Computed values

According to r²SCAN, an In atom (bonded to 6 O; 2.68 Å from the defect) at interstitial H (charge -1; as a hydroxyl; nearest metals Zn at 2.2 Å, Zn at 2.3 Å, Ga at 2.4 Å, In at 2.7 Å and In at 3.0 Å) in a-InGaZnO4 (remark: not checked against measurements; a learned potential made the glass; it may ionize in a larger cell; metals trap two of the electrons, and in HSE06 such forms are almost never as stable as charge +1; includes a lasting rearrangement of the glass; without the cell's charged background, about 0.2 eV higher per unit of positive charge; with the core hole its sign may differ) has an initial-state In 1s core-level binding energy shift relative to the In average in the defect-free film of 0.18 eV and an initial-state In 1s core-level binding energy shift relative to the same atom in the defect-free structure of -0.17 eV.